Computed values

When diffusion of the Co vacancy in bulk fluorite CoSi2 is calculated with DFT (PBEsol) (remark: not checked against measurements), the E_mig is 2.56 eV.

When vacancy-mediated migration of Au in orthorhombic NiSi [Pnma] (on Si's site, paired with a vacancy of Si, axes b < a < c) is calculated with RPBE on r2SCAN geometries (remark: not checked against measurements; activation energies built on it missed their lab check), the migration barrier E_m (∥ [010]) is 1.23 eV, the upper bound on the migration barrier for three-dimensional diffusion is 1.39 eV and the peak energy of the highest impurity–vacancy exchange step, measured from the most strongly bound impurity–vacancy pair is 0.23 eV.

We ran RPBE on diffusion of the interstitial H along the Σ5 (310)[001] symmetric tilt grain boundary in rock-salt TiN (remark: not checked against measurements) and found that its ΔE_m ([001]) is 1.18 eV, its ΔE_m ([1-30]) is 1.43 eV, its excess migration barrier over bulk for the easiest direction is 0.99 eV and its migration barrier in the easiest direction minus the bulk's, plus the segregation energy is -1.33 eV.

When vacancy-mediated migration of Mo in hexagonal Ti5Si3 [P6_3/mcm] (on Ti's site, paired with a vacancy of Ti) is calculated with RPBE on r2SCAN geometries (remark: not checked against measurements; a lower path may be missing; activation energies built on it missed their lab check), the migration barrier E_m (∥ [001]) is 2.90 eV, the upper bound on the migration barrier for three-dimensional diffusion is 3.91 eV and the peak energy of the highest impurity–vacancy exchange step, measured from the most strongly bound impurity–vacancy pair is 2.65 eV.

We ran r2SCAN meta-GGA on diffusion of the interstitial H along the Σ5 (310)[001] symmetric tilt grain boundary in diamond-cubic Si (charge +1) (remark: not checked against measurements; no finite-size charge correction) and found that its ΔE_m ([001]) is 0.82 eV, its ΔE_m ([1-30]) is 0.78 eV and its excess migration barrier over bulk for the easiest direction is 0.30 eV.

We ran r2SCAN meta-GGA on vacancy-assisted diffusion of substitutional O on C sites in 3C-SiC [F-43m] (path: the lowest for long-range travel, charge +2) (remark: not checked against measurements) and found that its E_mig is 4.94 eV.

When Co interstitial migration in AlN (path: the lowest for long-range travel within one plane, charge +1) is calculated with HSE06 hybrid DFT (remark: not checked against measurements), the E_mig is 1.67 eV and the migration volume (positive if pressure raises the barrier) is 6.5 Å³.

We ran RPBE on C interstitial migration in Ir (path: the lowest for long-range travel) and found that its E_mig is 1.47 eV.